DD-PBE0 on HSE06 geometries predicts that a S-on-O substitution in ZnO (charge +1, spin 1/2, about C1 symmetry, nucleus: Zn with 3 O at 1.93 to 1.94 Å and 1 S at 2.28 Å, 2.28 Å from the atom with the most spin, the lower in isotropic coupling's size of 2 such) (remark: this charge is never the stable one; not fully relaxed; probably depends on the cell's size; sensitive to the k-mesh) has a ⁶⁷Zn quadrupolar coupling constant CQ of 24.8 MHz and a net unpaired spin inside the atomic Voronoi polyhedron of 0.027 electrons.